ordered MoVS2.5Se1.5 (P3m1), +1.6% [1-100] uniaxial strain
functional: PBE+D3(BJ)
net moment: 0.1 μB/atom

VO (R-3m), -1% [0001] uniaxial strain
functional: PBE+U
net moment: 0.0 μB/atom

MnBaSO2 (P4/mmm)
functional: PBEsol
net moment: 0.0 μB/atom

Zr2VRu3Si3 (Amm2)
functional: LDA
net moment: 0.0 μB/atom

TaCoPbO5 (C2/c)
functional: r2SCAN
net moment: 0.0 μB/atom

ReCu2Cl6 (R-3)
functional: PBEsol
remark: not the ground state
net moment: 0.3 μB/atom

rock-salt ErSb (Fm-3m)
functional: WC
net moment: 1.3 μB/atom

Mn4SeTe3 (P4mm), +1% biaxial strain in the (001) plane
functional: r²SCAN+rVV10
net moment: 0.0 μB/atom

Ru2Ge (P63/mmc), at 4.5 gigapascals
functional: PBEsol
net moment: 0.2 μB/atom

Mn2OTe (P3m1)
functional: PBEsol
net moment: 2.1 μB/atom

bcc Ni
functional: PBE
net moment: 0.6 μB/atom
experiment: Ni (bcc, Im-3m): saturation moment per atom 0.52 μB (film under 3.5 nm thick on GaAs(001))

MnSO4 (Cmcm), +1.5% biaxial strain in the (100) plane
functional: LAK
net moment: 0.8 μB/atom

ScYTi2O6 (P3m1), at 4.5 gigapascals
functional: PBE
net moment: 0.2 μB/atom

MoCs3F6 (Fm-3m), at 15 gigapascals
functional: HSE06@PBE
net moment: 0.3 μB/atom

PbMnO3 (R3m), keeping the MnSnO3 lattice
functional: r2SCAN
net moment: 0.6 μB/atom

Co2RhRu (P3m1), (0001)-plane biaxial strain: -0.75%
functional: PW91
net moment: 0.7 μB/atom